Computed values

Calculations on InGaNAs (Pmm2) with PET-OMat-S (machine-learned potential) yield a lowest optical phonon frequency at Γ (imaginary shown as negative) of 88.06 cm^-1.